- Ga-Zn-O in the amorphous phase (Ga:Zn at. ratio 1:2), Zn atom (bonded to 4 O at 1.86 to 2.15 Å), defect-free, melt-quenched sample 5: r²SCAN (remark: such values missed their lab check; a learned potential made the glass) quadrupole coupling C_Q of ⁶⁷Zn -35.9 MHz, field-gradient asymmetry η 0.64
- In-Zn-O in the amorphous phase (In:Zn at. ratio 1:2), Zn atom (bonded to 4 O at 1.92 to 2.10 Å), defect-free, melt-quenched sample 5: r²SCAN (remark: such values missed their lab check; a learned potential made the glass) quadrupole coupling C_Q of ⁶⁷Zn 15.4 MHz, field-gradient asymmetry η 0.63
- In-Zn-O in the amorphous phase (In:Zn at. ratio 1:5), Zn atom (neighbours O at 1.94, 2.01 and 2.04 Å; H at 1.66 Å; nearest metal Zn at 2.73 Å; 1.66 Å from the defect) at an O vacancy holding two H (charge 0; as two H on metals; the missing O was bonded to 4 Zn; nearest metals Zn at 1.9 Å, Zn at 1.9 Å, Zn at 2.3 Å, Zn at 2.4 Å and Zn at 3.1 Å): HSE06 on r2SCAN geometries (remark: such values missed their lab check; a learned potential made the glass) quadrupole coupling C_Q of ⁶⁷Zn 9.8 MHz, field-gradient asymmetry η 0.84
- amorphous Ga-Zn oxide (Ga:Zn = 1:1), Zn atom (bonded to 4 O; 3.19 Å from the defect) at interstitial H (charge -1; as H on metal; nearest metals Zn at 1.6 Å, Zn at 2.0 Å, Zn at 3.2 Å, Ga at 3.2 Å and Zn at 3.5 Å): LAK on r2SCAN geometries (remark: such values missed their lab check; a learned potential made the glass; usually not the lowest form at this charge; the sign means little, as η is near 1) quadrupole coupling C_Q of ⁶⁷Zn 16.6 MHz
- a-InGaZnO (In:Ga:Zn = 2:1:3), Zn atom (bonded to 4 O; 2.55 Å from the defect) at an O vacancy (charge +2; the missing O was bonded to 2 In and 2 Zn; nearest metals In at 2.4 Å, In at 2.4 Å, Zn at 2.6 Å, Zn at 3.4 Å and Zn at 3.5 Å): r²SCAN (remark: such values missed their lab check; a learned potential made the glass) quadrupole coupling C_Q of ⁶⁷Zn 27.1 MHz, field-gradient asymmetry η 0.29
- In-Zn-O in the amorphous phase (In:Zn at. ratio 1:3), Zn atom (bonded to 4 O; 3.82 Å from the defect) at an O vacancy (charge +2; the missing O was bonded to 1 In and 2 Zn; nearest metals Zn at 2.2 Å, In at 2.2 Å, Zn at 2.2 Å, Zn at 2.5 Å and Zn at 2.8 Å): LAK on r2SCAN geometries (remark: such values missed their lab check; a learned potential made the glass) quadrupole coupling C_Q of ⁶⁷Zn 15.7 MHz
- amorphous Ga-Zn oxide (Ga:Zn = 2:1), Zn atom (bonded to 4 O; 3.82 Å from the defect) at interstitial H (charge -1; as H on metal; nearest metals Ga at 1.6 Å, Ga at 2.0 Å, Ga at 2.5 Å, Ga at 3.1 Å and Zn at 3.4 Å): r²SCAN (remark: such values missed their lab check; a learned potential made the glass; usually not the lowest form at this charge) quadrupole coupling C_Q of ⁶⁷Zn -13.4 MHz, field-gradient asymmetry η 0.32
- amorphous In-Ga-Zn oxide (In:Ga:Zn = 1:1:2), Zn atom (neighbours O at 1.90, 1.99, 2.04 and 2.04 Å; nearest metal Ga at 2.62 Å; 2.44 Å from the defect) at interstitial H (charge +1; as a hydroxyl; nearest metals Zn at 2.4 Å, Zn at 2.6 Å, Zn at 2.8 Å, Ga at 2.9 Å and In at 3.0 Å): HSE06 on r2SCAN geometries (remark: such values missed their lab check; a learned potential made the glass; includes a lasting rearrangement of the glass) quadrupole coupling C_Q of ⁶⁷Zn -21.3 MHz, field-gradient asymmetry η 0.72
- Ga-Zn-O in the amorphous phase (Ga:Zn at. ratio 1:5), Zn atom (with a share of the trapped electrons; neighbours O at 1.90 and 1.94 Å; nearest metal Ga at 2.42 Å; 1.59 Å from the defect) at an O vacancy (charge 0; the missing O was bonded to 1 Ga and 3 Zn; nearest metals Zn at 1.6 Å, Ga at 1.6 Å, Zn at 2.4 Å, Zn at 2.4 Å and Ga at 3.2 Å): r²SCAN (remark: such values missed their lab check; a learned potential made the glass) quadrupole coupling C_Q of ⁶⁷Zn 47.4 MHz, field-gradient asymmetry η 0.06
- a-InGaZnO (In:Ga:Zn = 1:3:6), Zn atom (bonded to 4 O; 3.46 Å from the defect) at an O vacancy (charge 0; the missing O was bonded to 1 Ga and 3 Zn; nearest metals Zn at 1.5 Å, Ga at 1.6 Å, Zn at 2.0 Å, Zn at 2.7 Å and Zn at 3.5 Å): HSE06 on r2SCAN geometries (remark: such values missed their lab check; a learned potential made the glass) quadrupole coupling C_Q of ⁶⁷Zn 14.1 MHz